First-principles data

1. gas-phase ion-pair formation e⁻ + TiH(vinyl)3 → Ti(vinyl)3⁺ + H⁻ + e⁻: CCSD(T)//ωB97X-D3(BJ) (remark: not checked against measurements; some of this molecule's thresholds have a large triples correction) thermochemical reaction threshold ΔE(0 K) 7.97 eV
2. rock-salt MgO, vacancy–Al defect pair (V_Mg–Al_Mg), charge +1, spin 1, about C2v symmetry, nucleus: Mg with 6 O at 2.04 to 2.15 Å, 2.15 Å from the atom with the most spin, mean of 4 alike: PBEsol on HSE06 geometries ²⁵Mg quadrupolar coupling constant CQ 1.19 MHz, ∫(ρ↑ − ρ↓) dV over the atom's Voronoi cell -0.004 electrons